compound & symmetry & system & method & result \\
\hline
rock-salt AgI & - & - & r2SCAN+rVV10 & frequency of the lowest-lying optical mode 67 cm-1; highest zone-centre phonon wavenumber with the longitudinal-optical (LO) correction 102 cm-1; frequency of Ag vibrating in phase with its periodic images 59 cm-1 \\
LiCu$_3$S & P4/nmm & - & GGA-PBEsol & mean atomic volume 13 Å³ per atom \\
Cs$_2$KIrCl$_6$ & Fm$\bar{3}$m & element: Cs & a learned potential, harmonic, on a structure that the potential relaxed and DFT didn't & MLIP-predicted lowest ω$_{opt}$(Γ) (< 0 if imaginary) 30 cm-1; ω$_{max}$(Γ) (MLIP, no LO-TO splitting) 348 cm-1; phonon ω$_{min}$ over cell-doubling q (ML potential, < 0 if imaginary) 33 cm-1; frequency of the most unstable phonon mode with a machine-learned interatomic potential (negative, or 0 if all modes are stable) 0 cm-1; highest phonon frequency from a machine-learned interatomic potential 352 cm-1; first moment of the normalised phonon DOS from a machine-learned potential 145 cm-1 \\
LuTiTaO$_6$ & P3 & - & HSE06 & ε$_s$ 31 \\
Li9NS3 & Pm-3m & - & r²SCAN & ΔH$_f$ -1.2 eV per atom \\
CaYbZnBiAs & Cmc2$_1$ & - & HSE06 & net spin moment 0.0 Bohr magnetons per atom \\
Ba$_3$BiN & P6$_3$/mmc & - & r2SCAN, of the electrons alone & optical birefringence 0.104; refractive index n 3.120 \\
CdTi(BO3)2 & P-31c & - & r2SCAN+rVV10 & ΔH$_f$ -2.6 eV per atom \\